1. Mg2SnGeAs4 (I-4): SOGGA11-X (remark: doubtful: it includes the strain energy of another functional's geometry) E_mix (ref. MgGeAs2 and MgSnAs2, both I-42d) 4.148 meV atom⁻¹